First-principles data

| Crystal | Space group | Method | Remark | Net magnetic moment [μB per atom] |
|---|---|---|---|---|
| BaSrCrMoO6 | F-43m | r2SCAN | - | 0.20 |
| Zr2TiS3Cl3 | P21/m | r2SCAN+rVV10 | the magnetic order is undecided | 0.00 |